r2SCAN predicts that interstitial C in monoclinic HfO2 (P21/c) (charge +4, C1 symmetry, atom: the defect's C, with 4 O and 4 Hf as neighbours) (remark: the structure may be metastable in r2SCAN) has an on-site force constant along the stiffest axis (all other atoms fixed) of 44.1 eV/Å², a self-force constant along the middle principal axis with the rest of the lattice frozen of 38.0 eV/Å² and an on-site force constant along the softest direction (all other atoms fixed) of 34.5 eV/Å². r2SCAN gives carbon on the aluminum site adjacent to a vacancy on the aluminum sublattice in alpha-aluminum(III) oxide (charge -3, C3 symmetry, atom: the defect's C, with 3 O as neighbours) an on-site force constant along the stiffest axis (all other atoms fixed) of 43.2 eV/Å², a self-force constant along the middle principal axis with the rest of the lattice frozen of 43.0 eV/Å² and an on-site force constant along the softest direction (all other atoms fixed) of 19.3 eV/Å². r2SCAN gives oxygen on the nitrogen site adjacent to phosphorus on the silicon site in beta-trisilicon tetranitride (charge 0, Cs symmetry, atom: the defect's O, with 2 Si as neighbours) an on-site force constant along the stiffest axis (all other atoms fixed) of 46.2 eV/Å², a self-force constant along the middle principal axis with the rest of the lattice frozen of 16.1 eV/Å² and an on-site force constant along the softest direction (all other atoms fixed) of 7.58 eV/Å². r2SCAN gives boron on the silicon site adjacent to a carbon self-interstitial in 4H-carborundum (P6₃mc) (4H polytype, charge 0, Cs symmetry, atom: the defect's B, with 3 C as neighbours) an on-site force constant along the stiffest axis (all other atoms fixed) of 45.9 eV/Å², a self-force constant along the middle principal axis with the rest of the lattice frozen of 27.3 eV/Å² and an on-site force constant along the softest direction (all other atoms fixed) of 14.6 eV/Å². r2SCAN gives interstitial O next to interstitial O in diamond-cubic Ge (Fd-3m) (at the measured lattice, charge 0, Cs symmetry, atom: the other of the defect's two O, with 2 Ge as neighbours) an on-site force constant along the stiffest axis (all other atoms fixed) of 32.9 eV/Å², a self-force constant along the middle principal axis with the rest of the lattice frozen of 12.7 eV/Å² and an on-site force constant along the softest direction (all other atoms fixed) of 1.42 eV/Å². r2SCAN predicts that oxygen on the nitrogen site adjacent to the hydrogen interstitial in aluminium nitride (charge 0, Cs symmetry, atom: the defect's O, with 4 Al and 1 H as neighbours) has an on-site force constant along the stiffest axis (all other atoms fixed) of 17.7 eV/Å², a self-force constant along the middle principal axis with the rest of the lattice frozen of 16.1 eV/Å² and an on-site force constant along the softest direction (all other atoms fixed) of 8.59 eV/Å². r2SCAN gives a boron substitutional adjacent to the fluorine interstitial in elemental silicon (charge 0, C1 but nearly Cs symmetry, atom: the defect's B, with 4 Si as neighbours) an on-site force constant along the stiffest axis (all other atoms fixed) of 15.7 eV/Å², a self-force constant along the middle principal axis with the rest of the lattice frozen of 13.1 eV/Å² and an on-site force constant along the softest direction (all other atoms fixed) of 12.5 eV/Å². r2SCAN predicts that indium on the gallium site adjacent to the hydrogen interstitial in gallium mononitride (charge +1, Cs symmetry, atom: the defect's H, with 1 N as neighbours) has an on-site force constant along the stiffest axis (all other atoms fixed) of 37.1 eV/Å², a self-force constant along the middle principal axis with the rest of the lattice frozen of 2.98 eV/Å², an on-site force constant along the softest direction (all other atoms fixed) of 2.78 eV/Å² and a ΔZPE (H − D, harmonic approximation) of 87 meV. r2SCAN gives the hydrogen interstitial adjacent to the hydrogen interstitial in 2H-tungsten(IV) selenide (2H polytype, at the measured lattice, charge 0, Ci but nearly C2h symmetry, atom: the other of the defect's two H, with 1 H as neighbours) an on-site force constant along the stiffest axis (all other atoms fixed) of 32.7 eV/Å², a self-force constant along the middle principal axis with the rest of the lattice frozen of 1.20 eV/Å², an on-site force constant along the softest direction (all other atoms fixed) of 0.71 eV/Å² and a ΔZPE (H − D, harmonic approximation) of 57 meV. r2SCAN predicts that the hydrogen interstitial adjacent to an oxygen self-interstitial in monoclinic ordered Hf₀.₅Zr₀.₅O₂ (Pc) (polar orthorhombic phase, Hf and Zr in alternate (001) planes, charge -1, at a 3-fold site of O, C1 symmetry, atom: the defect's H, with 1 O and 2 Zr as neighbours) (remark: further local modes may be missing) has an on-site force constant along the stiffest axis (all other atoms fixed) of 37.4 eV/Å², a self-force constant along the middle principal axis with the rest of the lattice frozen of 4.30 eV/Å², an on-site force constant along the softest direction (all other atoms fixed) of 2.87 eV/Å² and a ΔZPE (H − D, harmonic approximation) of 91 meV. r2SCAN predicts that C on O's site next to C on O's site in β-Ga2O3 (C2/m) (charge +2, at a 3-fold site of O, C1 symmetry, atom: the other of the defect's two C, with 1 C and 1 Ga as neighbours) has an on-site force constant along the stiffest axis (all other atoms fixed) of 86.0 eV/Å², a self-force constant along the middle principal axis with the rest of the lattice frozen of 7.38 eV/Å² and an on-site force constant along the softest direction (all other atoms fixed) of 5.31 eV/Å². r2SCAN predicts that nitrogen on the oxygen site adjacent to zirconium on the silicon site in α-quartz silicon(IV) oxide (charge +1, C1 symmetry, atom: the defect's N, with 1 O, 1 Si and 1 Zr as neighbours) (remark: the structure may be metastable in r2SCAN) has an on-site force constant along the stiffest axis (all other atoms fixed) of 39.3 eV/Å², a self-force constant along the middle principal axis with the rest of the lattice frozen of 24.2 eV/Å² and an on-site force constant along the softest direction (all other atoms fixed) of 8.33 eV/Å².